{"compound": "PH4Br", "space_group": "P4/nmm, No. 129", "system": "neutral vacant Br site (Va_Br), 48-atom supercell, referenced to the pure elements", "method": "r2SCAN+D3(BJ)", "energy of formation [eV]": 4.2}
{"compound": "LiSc2NbN4", "space_group": "Fmm2, No. 42", "system": "neutral vacant Li site (Va_Li), 32-atom supercell, referenced to the pure elements", "method": "HSE06 hybrid DFT", "remark": "doubtful: it includes the strain energy of another functional's geometry", "energy of formation [eV]": 4.0}
{"compound": "Zr4NbZn5", "space_group": "P4/mmm", "system": "neutral Zn vacancy (site 1 of 3), 40-atom cell, from the pure elements", "method": "PET-OMAD-S (machine-learned potential)", "energy of formation [eV]": 1.7}
{"compound": "MnAuCu6", "space_group": "P-6m2, No. 187", "system": "neutral vacant Cu site (Va_Cu) (site 1 of 2), 24-atom supercell, referenced to the pure elements", "method": "SevenNet-0 (machine-learned potential)", "remark": "not the ground state", "energy of formation [eV]": 0.7}
{"compound": "V11Fe", "space_group": "C2/m, No. 12", "system": "neutral vacant vanadium site (Va_V) (site 4 of 5), Fe-rich environment, 24 atoms per supercell", "method": "r2SCAN meta-GGA", "energy of formation [eV]": 3.3}
{"compound": "Hf4CuGa", "space_group": "P4/mcc, No. 124", "system": "neutral vacant Hf site (Va_Hf), 24-atom supercell, referenced to the pure elements", "method": "r2SCAN meta-GGA", "energy of formation [eV]": 2.9}
{"compound": "Cs3As", "space_group": "P63cm", "system": "neutral Cs vacancy (next to 3 As and 9 Cs), 24-atom cell, Cs-rich", "method": "r2SCAN meta-GGA", "energy of formation [eV]": 1.0}
{"compound": "Ti5N2", "space_group": "P-1, No. 2", "system": "neutral vacant Ti site (Va_Ti) (site 1 of 3), N-rich environment, 28 atoms per supercell", "method": "HSE06 hybrid DFT", "remark": "doubtful: it includes the strain energy of another functional's geometry", "energy of formation [eV]": 2.3}
{"compound": "Hf4SiC2", "space_group": "P2_1/m, No. 11", "system": "neutral vacant Hf site (Va_Hf) (16-fold site), 28-atom supercell, referenced to the pure elements", "method": "MACE-MPA-0 (machine-learned potential)", "energy of formation [eV]": 3.9}
{"compound": "NbRu5NiAl5", "space_group": "I-4m2, No. 119", "system": "neutral vacant Al site (Va_Al) (site 3 of 3), 24-atom supercell, referenced to the pure elements", "method": "HSE06 hybrid DFT", "remark": "doubtful: it includes the strain energy of another functional's geometry", "energy of formation [eV]": 5.1}
{"compound": "Y6Se2S3", "space_group": "P-1, No. 2", "system": "neutral Se antisite on the Y site (Se_Y) (next to 3 S and 3 Se), 33-atom supercell, referenced to the pure elements", "method": "r2SCAN meta-GGA", "energy of formation [eV]": 2.6}
{"compound": "Ga3AlN2Sb2", "space_group": "P1, No. 1", "system": "neutral vacant Sb site (Va_Sb) (next to 2 Al, 2 Ga and 4 Sb), 32-atom supercell, referenced to the pure elements", "method": "DFT (PBEsol)", "energy of formation [eV]": 0.8}
{"compound": "PuWC2", "space_group": "Pnma, No. 62", "system": "neutral vacant Pu site (Va_Pu), 32-atom supercell, referenced to the pure elements", "method": "MS0", "remark": "doubtful: it includes the strain energy of another functional's geometry", "energy of formation [eV]": 5.6}
{"compound": "Cs2UO2Cl4", "space_group": "C2/m, No. 12", "system": "neutral vacant Cs site (Va_Cs), 36-atom supercell, referenced to the pure elements", "method": "r2SCAN meta-GGA", "remark": "doubtful: it includes the strain energy of another functional's geometry", "energy of formation [eV]": 6.0}
{"compound": "NiAs-type MgSe", "space_group": "P63/mmc", "system": "neutral Mg vacancy, 36-atom cell, Se-rich", "method": "PET-OMat-S (machine-learned potential)", "energy of formation [eV]": 1.0}
{"compound": "CuZn2P2O8", "space_group": "P-1, No. 2", "system": "neutral vacant Zn site (Va_Zn), 26-atom supercell, referenced to the pure elements", "method": "r2SCAN meta-GGA", "energy of formation [eV]": 5.9}
{"compound": "SrCa3Au4", "space_group": "P4/mmm, No. 123", "system": "neutral Ca antisite on the Au site (Ca_Au), 32-atom supercell, referenced to the pure elements", "method": "r2SCAN+SOC", "remark": "doubtful: it includes the strain energy of another functional's geometry", "energy of formation [eV]": 1.9}
{"compound": "In3AlN4", "space_group": "Amm2, No. 38", "system": "neutral vacant In site (Va_In) (site 2 of 2), 32-atom supercell, referenced to the pure elements", "method": "r2SCAN meta-GGA", "energy of formation [eV]": 6.0}
{"compound": "Ti3Rh2In3", "space_group": "P-62m, No. 189", "system": "neutral vacant In site (Va_In), 24-atom supercell, referenced to the pure elements", "method": "DFT (PBEsol)", "energy of formation [eV]": 2.1}
{"compound": "Y2Pd4ZnSi3", "space_group": "P-4m2", "system": "neutral Si vacancy (5-fold site), 30-atom cell, from the pure elements", "method": "DFT (PBEsol)", "energy of formation [eV]": 1.8}
{"compound": "MoPd4", "space_group": "I4/m", "system": "neutral Pd-on-Mo antisite, 30-atom cell, Pd-rich", "method": "r2SCAN meta-GGA", "energy of formation [eV]": -0.3}
{"compound": "Nb13Au3", "space_group": "Pmmm, No. 47", "system": "neutral vacant Au site (Va_Au) (site 1 of 2), Nb-rich environment, 32 atoms per supercell", "method": "DFT-LDA", "remark": "doubtful: it includes the strain energy of another functional's geometry", "energy of formation [eV]": 3.7}
{"compound": "MgRh3B", "space_group": "Amm2, No. 38", "system": "neutral interstitial B (B_i), 30-atom supercell, referenced to the pure elements", "method": "DFT (PBEsol)", "energy of formation [eV]": 0.0}
{"compound": "Nb2MoVS8", "space_group": "Pmm2", "system": "neutral S vacancy (next to 1 Mo and 2 Nb), 24-atom cell, from the pure elements", "method": "r2SCAN meta-GGA", "remark": "doubtful: it includes the strain energy of another functional's geometry", "energy of formation [eV]": 2.8}